RhGe32Si31 (P-43m, #215) by r2SCAN => shear modulus μ 54 GPa, Young's modulus E 134 GPa
Sc2TcSi2 (P4/mbm) by r2SCAN => shear modulus μ 91 GPa, Young's modulus E 224 GPa